Calculated properties

Calculations on aqueous Ge–H oxidation of germanium, modeled as a GeH(GeH3)2-H cluster, with H2O2 as the oxidant (one-step oxidation, [etchant] = 1 M, 2 extra explicit H2O) with ωB97M-V/SMD//B3LYP-D4 (remark: this method missed its lab check; the change with temperature is unreliable; B3LYP-D4 and ωB97M-V disagree, so the saddle may be misplaced; probably too high, as this functional overestimates saddles with a long O-O bond; ωB97M-V's barriers for Ge and SiGe are far above those from measured etch rates) yield a Gibbs energy barrier at 80 °C (largest rise from the reactants or any minimum reached first) of 168.1 kJ/mol and a log10 of the Eyring rate per bond in s⁻¹ (80 °C, 1 mol/L of etchant) of -12.0.
Calculations on the Si–O bond-breaking reaction of the SiO2 model cluster Si(OSiH3)F2-OSiH3 with HO2⁻ (O–O bond retained) in water (plus 3 explicit H2O, etchant conc. 1 M, proceeding associatively) with ωB97M-V/SMD//B3LYP-D4 (remark: this method missed its lab check; the change with temperature is unreliable) yield a Gibbs energy barrier at 80 °C (largest rise from the reactants or any minimum reached first, even off the path) of 73.4 kJ/mol and a log10 of the Eyring rate per bond in s⁻¹ (80 °C, 1 mol/L of etchant) of 2.0.
Calculations on Si(OH)3–OSi(OH)3 + H3O⁺(aq) (Si–O acid hydrolysis, SiO2 cluster model) (plus 3 explicit H2O, etchant conc. 1 M, proceeding associatively) with ωB97M-V/SMD//B3LYP-D4 (remark: this method missed its lab check; the change with temperature is unreliable; probably too high, as the hydronium must stay beside the bond) yield a Gibbs energy barrier at 80 °C (largest rise from the reactants or any minimum reached first) of 98.3 kJ/mol, a log10 of the Eyring rate per bond in s⁻¹ (80 °C, 1 mol/L of etchant) of -1.7, a Gibbs energy barrier at 160 °C (largest rise from the reactants or any minimum reached first) of 114.9 kJ/mol and a log10 of the Eyring rate per bond in s⁻¹ (160 °C, 1 mol/L of etchant) of -0.9.
With ωB97M-V/SMD//B3LYP-D4, we obtain for aqueous-phase Si–H bond scission by H2O with H3PO4 assistance in the Si model cluster Si(SiH3)3-H (3 more waters included explicitly, 1 mol dm⁻³ etchant, proceeds directly with no adduct) (remark: this method missed its lab check; the change with temperature is unreliable) a Gibbs energy barrier at 80 °C (largest rise from the reactants or any minimum reached first) of 159.7 kJ/mol, a log10 of the Eyring rate per bond in s⁻¹ (80 °C, 1 mol/L of etchant) of -10.8, a Gibbs energy barrier at 160 °C (largest rise from the reactants or any minimum reached first) of 176.2 kJ/mol and a log10 of the Eyring rate per bond in s⁻¹ (160 °C, 1 mol/L of etchant) of -8.3.
Calculations on the aqueous cleavage of the Ge-Si bond of GeH2(SiH3)-SiH3 (a cluster model of SiGe) by water (helped by HF) (3 further explicit waters, etchant at 1 mol/L, direct path with no adduct) with ωB97M-V/SMD//B3LYP-D4 (remark: this method missed its lab check; the change with temperature is unreliable; ωB97M-V's barriers for Ge and SiGe are far above those from measured etch rates) yield a Gibbs energy barrier at 80 °C (largest rise from the reactants or any minimum reached first) of 192.0 kJ/mol and a log10 of the Eyring rate per bond in s⁻¹ (80 °C, 1 mol/L of etchant) of -15.5.
With ωB97M-V/SMD//B3LYP-D4, we obtain for the Si–F bond-breaking reaction of Si(OH)2F-F with water in the aqueous phase (neat H₂O, associative path, 3 added explicit H₂O) (remark: this method missed its lab check; the change with temperature is unreliable) a Gibbs energy barrier at 80 °C (largest rise from the reactants or any minimum reached first) of 56.3 kJ/mol, a log10 of the Eyring rate per bond in s⁻¹ (80 °C, in pure water) of 4.5, a Gibbs energy barrier at 160 °C (largest rise from the reactants or any minimum reached first) of 70.3 kJ/mol and a log10 of the Eyring rate per bond in s⁻¹ (160 °C, in pure water) of 4.5.
Calculations on HF attack on an InF2(H2O)-OIn(OH)2(H2O) cluster representing In2O3 with In–O bond rupture in aqueous medium (3 additional explicit water molecules, 1 M etchant, pathway in which the metal first binds the incoming group) with ωB97M-V/SMD//B3LYP-D4 (remark: this method missed its lab check; the change with temperature is unreliable; the metal has fewer neighbors than in many solids, so may react far more easily than its film; the metal may hold too few waters; ωB97M-V's barriers on metals are below measured ones; forms with a further bridge, which can be much lower, were left out) yield a Gibbs energy barrier at 80 °C (largest rise from the reactants or any minimum reached first) of 52.5 kJ/mol and a log10 of the Eyring rate per bond in s⁻¹ (80 °C, 1 mol/L of etchant) of 5.1.
With ωB97M-V/SMD//B3LYP-D4, we obtain for the Si-N cleavage reaction in silicon nitride wet etching by aqueous OH⁻ (model cluster Si(NHSiH3)2(NH2)-NHSiH3) (plus 3 explicit H2O, etchant conc. 1 M, proceeding associatively) (remark: this method missed its lab check; the change with temperature is unreliable; ωB97M-V's Si-N barriers are far below those from measured etch rates) a Gibbs energy barrier at 80 °C (largest rise from the reactants or any minimum reached first) of 67.9 kJ/mol and a log10 of the Eyring rate per bond in s⁻¹ (80 °C, 1 mol/L of etchant) of 2.8.
With ωB97M-V/SMD//B3LYP-D4, we obtain for In–O bond cleavage in In(OH)2(H2O)-OIn(OH)2(H2O) (a cluster model of In2O3) by H2O2 in aqueous solution with the reagent's O–O bond left intact (3 additional explicit water molecules, 1 M etchant, pathway in which the metal first binds the incoming group) (remark: this method missed its lab check; the change with temperature is unreliable; the metal has fewer neighbors than in many solids, so may react far more easily than its film; the metal may hold too few waters; ωB97M-V's barriers on metals are below measured ones; forms with a further bridge, which can be much lower, were left out) a Gibbs energy barrier at 80 °C (largest rise from the reactants or any minimum reached first) of 44.3 kJ/mol and a log10 of the Eyring rate per bond in s⁻¹ (80 °C, 1 mol/L of etchant) of 6.3.
With ωB97M-V/SMD//B3LYP-D4, we obtain for the aqueous cleavage of the Si-C bond of Si(OH)3-CH=CH2 (a cluster model of a low-k film, as made or after a plasma) by OH⁻ (plus 3 explicit H2O, etchant conc. 1 M, proceeding associatively) (remark: this method missed its lab check; the change with temperature is unreliable; B3LYP-D4 and ωB97M-V disagree, so the saddle may be misplaced) a Gibbs energy barrier at 80 °C (largest rise from the reactants or any minimum reached first) of 110.2 kJ/mol and a log10 of the Eyring rate per bond in s⁻¹ (80 °C, 1 mol/L of etchant) of -3.4.
Calculations on the aqueous cleavage of the Si-N bond of Si(NH2)3-NHSiF3 (a cluster model of silicon nitride) by H3PO4 (3 further explicit waters, etchant at 1 mol/L, associative path) with ωB97M-V/SMD//B3LYP-D4 (remark: this method missed its lab check; the change with temperature is unreliable; probably overstates the barrier, as another protonated group would leave first; ωB97M-V's Si-N barriers are far below those from measured etch rates) yield a Gibbs energy barrier at 80 °C (largest rise from the reactants or any minimum reached first, even off the path) of 129.5 kJ/mol, a log10 of the Eyring rate per bond in s⁻¹ (80 °C, 1 mol/L of etchant) of -6.3, a Gibbs energy barrier at 160 °C (largest rise from the reactants or any minimum reached first, even off the path) of 131.2 kJ/mol and a log10 of the Eyring rate per bond in s⁻¹ (160 °C, 1 mol/L of etchant) of -2.9.
With ωB97M-V/SMD//B3LYP-D4, we obtain for the aqueous cleavage of the Zr-N bond of ZrF3-NHZr(OH)3 (a cluster model of the oxidised surface of a nitride of Zr) by F⁻ (3 further explicit waters, etchant at 1 mol/L, a path on which the metal first binds the new group) (remark: this method missed its lab check; the change with temperature is unreliable; the metal has fewer neighbors than in many solids, so may react far more easily than its film; the metal may hold too few waters; ωB97M-V's barriers on metals are below measured ones; forms with a further bridge, which can be much lower, were left out) a Gibbs energy barrier at 80 °C (largest rise from the reactants or any minimum reached first) of 86.1 kJ/mol and a log10 of the Eyring rate per bond in s⁻¹ (80 °C, 1 mol/L of etchant) of 0.1.
With ωB97M-V/SMD//B3LYP-D4, we obtain for Ge-O bond breaking by HF(aq) plus H3O⁺(aq) in GeO2 modeled as a Ge(OH)3-OGeH3 cluster (extra explicit H2O: 3, etchant: 1 mol/L, preassociated, mechanism: associative) (remark: this method missed its lab check; the change with temperature is unreliable) a Gibbs energy barrier at 80 °C (largest rise from the reactants or any minimum reached first) of 49.7 kJ/mol and a log10 of the Eyring rate per bond in s⁻¹ (80 °C, 1 mol/L of preassociated etchant) of 5.5.
Calculations on H3PO4-induced Ga–O cleavage of Ga(OH)2(H2O)–OIn(OH)2(H2O) in the aqueous phase (cluster representing an oxide of In, Ga, Zn or Sn, such as IGZO or ITO) (3 additional explicit water molecules, 1 M etchant, pathway in which the metal first binds the incoming group) with ωB97M-V/SMD//B3LYP-D4 (remark: this method missed its lab check; the change with temperature is unreliable; the metal has fewer neighbors than in many solids, so may react far more easily than its film; the metal may hold too few waters; ωB97M-V's barriers on metals are below measured ones; forms with a further bridge, which can be much lower, were left out) yield a Gibbs energy barrier at 80 °C (largest rise from the reactants or any minimum reached first) of 48.6 kJ/mol, a log10 of the Eyring rate per bond in s⁻¹ (80 °C, 1 mol/L of etchant) of 5.7, a Gibbs energy barrier at 160 °C (largest rise from the reactants or any minimum reached first) of 49.7 kJ/mol and a log10 of the Eyring rate per bond in s⁻¹ (160 °C, 1 mol/L of etchant) of 7.0.
Calculations on HF-induced Ga–O cleavage of Ga(OH)2(H2O)–OIn(OH)2(H2O) in the aqueous phase (cluster representing an oxide of In, Ga, Zn or Sn, such as IGZO or ITO) (3 additional explicit water molecules, 1 M etchant, pathway in which the metal first binds the incoming group) with ωB97M-V/SMD//B3LYP-D4 (remark: this method missed its lab check; the change with temperature is unreliable; the metal has fewer neighbors than in many solids, so may react far more easily than its film; the metal may hold too few waters; ωB97M-V's barriers on metals are below measured ones; forms with a further bridge, which can be much lower, were left out) yield a Gibbs energy barrier at 80 °C (largest rise from the reactants or any minimum reached first) of 27.3 kJ/mol and a log10 of the Eyring rate per bond in s⁻¹ (80 °C, 1 mol/L of etchant) of 8.8.
Calculations on the aqueous cleavage of the Si-C bond of Si(OH)3-CH=CH2 (a cluster model of a low-k film, as made or after a plasma) by acid hydrolysis with H3O⁺ (3 more waters included explicitly, 1 mol dm⁻³ etchant, proceeds directly with no adduct) with ωB97M-V/SMD//B3LYP-D4 (remark: this method missed its lab check; the change with temperature is unreliable; probably too high, as the hydronium must stay beside the bond) yield a Gibbs energy barrier at 80 °C (largest rise from the reactants or any minimum reached first) of 150.5 kJ/mol, a log10 of the Eyring rate per bond in s⁻¹ (80 °C, 1 mol/L of etchant) of -9.4, a Gibbs energy barrier at 160 °C (largest rise from the reactants or any minimum reached first) of 166.6 kJ/mol and a log10 of the Eyring rate per bond in s⁻¹ (160 °C, 1 mol/L of etchant) of -7.1.
With ωB97M-V/SMD//B3LYP-D4, we obtain for the aqueous cleavage of the Al-O bond of [Al(OH)3-OSi(OH)3]⁻ (a cluster model of a silicate of Al) by HF with H3O⁺ (3 further explicit waters, etchant at 1 mol/L, its parts already together, a path on which the metal first binds the new group) (remark: this method missed its lab check; the change with temperature is unreliable; the metal has fewer neighbors than in many solids, so may react far more easily than its film; the metal may hold too few waters; ωB97M-V's barriers on metals are below measured ones; forms with a further bridge, which can be much lower, were left out) a Gibbs energy barrier at 80 °C (largest rise from the reactants or any minimum reached first) of 42.2 kJ/mol and a log10 of the Eyring rate per bond in s⁻¹ (80 °C, 1 mol/L of preassociated etchant) of 6.6.
Calculations on the aqueous-phase Si-O bond-breaking reaction between the HF2⁻ anion and Si(OH)3-OH (1 further explicit water, etchant at 1 mol/L, associative path) with ωB97M-V/SMD//B3LYP-D4 (remark: this method missed its lab check; the change with temperature is unreliable; with so few waters the separated reactants lie too high, so the etchant seems too reactive) yield a Gibbs energy barrier at 80 °C (largest rise from the reactants or any minimum reached first) of 44.6 kJ/mol and a log10 of the Eyring rate per bond in s⁻¹ (80 °C, 1 mol/L of etchant) of 6.3.
Calculations on the aqueous cleavage of the Si-C bond of Si(OH)3-CH2Cl (a cluster model of a low-k film, as made or after a plasma) by HF (plus 3 explicit H2O, etchant conc. 1 M, proceeding associatively) with ωB97M-V/SMD//B3LYP-D4 (remark: this method missed its lab check; the change with temperature is unreliable) yield a Gibbs energy barrier at 80 °C (largest rise from the reactants or any minimum reached first) of 157.3 kJ/mol and a log10 of the Eyring rate per bond in s⁻¹ (80 °C, 1 mol/L of etchant) of -10.4.
Calculations on Y–O bond cleavage in YF2(H2O)-OY(OH)2(H2O) (a cluster model of Y2O3) by F⁻ in aqueous solution (3 additional explicit water molecules, 1 M etchant, pathway in which the metal first binds the incoming group) with ωB97M-V/SMD//B3LYP-D4 (remark: this method missed its lab check; the change with temperature is unreliable; the metal has fewer neighbors than in many solids, so may react far more easily than its film; the metal may hold too few waters; ωB97M-V's barriers on metals are below measured ones; forms with a further bridge, which can be much lower, were left out) yield a Gibbs energy barrier at 80 °C (largest rise from the reactants or any minimum reached first) of 46.7 kJ/mol and a log10 of the Eyring rate per bond in s⁻¹ (80 °C, 1 mol/L of etchant) of 6.0.
Calculations on HF attack on a Si(OSiH3)F2-OSiH3 cluster representing SiO2 with Si–O bond rupture in aqueous medium (1 further explicit water, etchant at 1 mol/L, associative path) with ωB97M-V/SMD//B3LYP-D4 (remark: this method missed its lab check; the change with temperature is unreliable) yield a Gibbs energy barrier at 80 °C (largest rise from the reactants or any minimum reached first) of 59.0 kJ/mol and a log10 of the Eyring rate per bond in s⁻¹ (80 °C, 1 mol/L of etchant) of 4.1.
With ωB97M-V/SMD//B3LYP-D4, we obtain for the aqueous cleavage of the Sb-O bond of Sb(OH)2-OSb(OH)2 (a cluster model of the native oxide of a III-V compound of Sb) by H3PO4 (plus 3 explicit H2O, etchant conc. 1 M, proceeding associatively) (remark: this method missed its lab check; the change with temperature is unreliable) a Gibbs energy barrier at 80 °C (largest rise from the reactants or any minimum reached first) of 37.7 kJ/mol, a log10 of the Eyring rate per bond in s⁻¹ (80 °C, 1 mol/L of etchant) of 7.3, a Gibbs energy barrier at 160 °C (largest rise from the reactants or any minimum reached first) of 56.7 kJ/mol and a log10 of the Eyring rate per bond in s⁻¹ (160 °C, 1 mol/L of etchant) of 6.1.
Calculations on Si–Sn bond cleavage in SiH3-SnH3 (a cluster model of SiGeSn) by HF2⁻ in aqueous solution (plus 3 explicit H2O, etchant conc. 1 M, proceeding associatively) with ωB97M-V/SMD//B3LYP-D4 (remark: this method missed its lab check; the change with temperature is unreliable) yield a Gibbs energy barrier at 80 °C (largest rise from the reactants or any minimum reached first) of 68.3 kJ/mol and a log10 of the Eyring rate per bond in s⁻¹ (80 °C, 1 mol/L of etchant) of 2.8.
With ωB97M-V/SMD//B3LYP-D4, we obtain for the aqueous cleavage of the Si-F bond of Si(SiH3)3-F (a cluster model of silicon after a halogen's etch) by HO2⁻ (keeping its O-O bond) (plus 3 explicit H2O, etchant conc. 1 M, proceeding associatively) (remark: this method missed its lab check; the change with temperature is unreliable) a Gibbs energy barrier at 80 °C (largest rise from the reactants or any minimum reached first, even off the path) of 43.2 kJ/mol and a log10 of the Eyring rate per bond in s⁻¹ (80 °C, 1 mol/L of etchant) of 6.5.
Calculations on the Si-N cleavage reaction in silicon nitride wet etching by aqueous NH2O⁻ (model cluster Si(NHSiH3)2(OH)-NHSiH3) (plus 3 explicit H2O, etchant conc. 1 M, proceeding associatively) with ωB97M-V/SMD//B3LYP-D4 (remark: this method missed its lab check; the change with temperature is unreliable; ωB97M-V's Si-N barriers are far below those from measured etch rates) yield a Gibbs energy barrier at 80 °C (largest rise from the reactants or any minimum reached first) of 51.5 kJ/mol and a log10 of the Eyring rate per bond in s⁻¹ (80 °C, 1 mol/L of etchant) of 5.3.
Calculations on Al–N bond cleavage in Al(OH)2(H2O)-NHAl(OH)2(H2O) (a cluster model of AlN) by F⁻ in aqueous solution (3 additional explicit water molecules, 1 M etchant, pathway in which the metal first binds the incoming group) with ωB97M-V/SMD//B3LYP-D4 (remark: this method missed its lab check; the change with temperature is unreliable; the metal has fewer neighbors than in many solids, so may react far more easily than its film; the metal may hold too few waters; ωB97M-V's barriers on metals are below measured ones; forms with a further bridge, which can be much lower, were left out) yield a Gibbs energy barrier at 80 °C (largest rise from the reactants or any minimum reached first) of 52.1 kJ/mol and a log10 of the Eyring rate per bond in s⁻¹ (80 °C, 1 mol/L of etchant) of 5.2.
With ωB97M-V/SMD//B3LYP-D4, we obtain for the aqueous cleavage of the Si-O bond of Si(CH3)3-OSi(OH)3 (a cluster model of a silylated oxide or low-k film) by acid hydrolysis with H3O⁺ (3 more waters included explicitly, 1 mol dm⁻³ etchant, proceeds directly with no adduct) (remark: this method missed its lab check; the change with temperature is unreliable; probably too high, as the hydronium must stay beside the bond) a Gibbs energy barrier at 80 °C (largest rise from the reactants or any minimum reached first) of 103.6 kJ/mol, a log10 of the Eyring rate per bond in s⁻¹ (80 °C, 1 mol/L of etchant) of -2.5, a Gibbs energy barrier at 160 °C (largest rise from the reactants or any minimum reached first) of 118.4 kJ/mol and a log10 of the Eyring rate per bond in s⁻¹ (160 °C, 1 mol/L of etchant) of -1.3.
With ωB97M-V/SMD//B3LYP-D4, we obtain for the oxidation of the Ge-Si bond in the SiGe cluster model GeH2(SiH3)-SiH3 by aqueous peracetic acid (one-step oxidation, [etchant] = 1 M, 3 extra explicit H2O) (remark: this method missed its lab check; the change with temperature is unreliable; ωB97M-V's barriers for Ge and SiGe are far above those from measured etch rates) a Gibbs energy barrier at 80 °C (largest rise from the reactants or any minimum reached first) of 123.3 kJ/mol and a log10 of the Eyring rate per bond in s⁻¹ (80 °C, 1 mol/L of etchant) of -5.4.
With ωB97M-V/SMD//B3LYP-D4, we obtain for the Si–O bond-breaking reaction between H2O and the organosilicate low-k model compound Si(CH3)(OH)2-OSiH3 in the aqueous phase (neat H₂O, associative path, 3 added explicit H₂O) (remark: this method missed its lab check; the change with temperature is unreliable) a Gibbs energy barrier at 80 °C (largest rise from the reactants or any minimum reached first) of 119.3 kJ/mol, a log10 of the Eyring rate per bond in s⁻¹ (80 °C, in pure water) of -4.8, a Gibbs energy barrier at 160 °C (largest rise from the reactants or any minimum reached first) of 134.9 kJ/mol and a log10 of the Eyring rate per bond in s⁻¹ (160 °C, in pure water) of -3.3.
Calculations on NH3-assisted hydrolysis of the Si–N bond in the silicon nitride cluster model Si(NH2)3-NHSiH3 in aqueous solution (plus 3 explicit H2O, etchant conc. 1 M, proceeding associatively) with ωB97M-V/SMD//B3LYP-D4 (remark: this method missed its lab check; the change with temperature is unreliable; ωB97M-V's Si-N barriers are far below those from measured etch rates) yield a Gibbs energy barrier at 80 °C (largest rise from the reactants or any minimum reached first) of 82.9 kJ/mol and a log10 of the Eyring rate per bond in s⁻¹ (80 °C, 1 mol/L of etchant) of 0.6.
With ωB97M-V/SMD//B3LYP-D4, we obtain for HCl-mediated Ge–O cleavage of GeF3-OSiH3 in water (cluster model for the oxide of SiGe) (extra explicit H2O: 3, etchant: 1 mol/L, preassociated, mechanism: associative) (remark: this method missed its lab check; the change with temperature is unreliable) a Gibbs energy barrier at 80 °C (largest rise from the reactants or any minimum reached first) of 44.0 kJ/mol and a log10 of the Eyring rate per bond in s⁻¹ (80 °C, 1 mol/L of preassociated etchant) of 6.4.
Calculations on the aqueous cleavage of the Si-O bond of Si(CH3)2-O in the ring Si(CH3)2O(SiH2O)2 (a cluster model of a low-k organosilicate) by OH⁻ (plus 3 explicit H2O, etchant conc. 1 M, proceeding associatively) with ωB97M-V/SMD//B3LYP-D4 (remark: this method missed its lab check; the change with temperature is unreliable) yield a Gibbs energy barrier at 80 °C (largest rise from the reactants or any minimum reached first) of 69.1 kJ/mol and a log10 of the Eyring rate per bond in s⁻¹ (80 °C, 1 mol/L of etchant) of 2.6.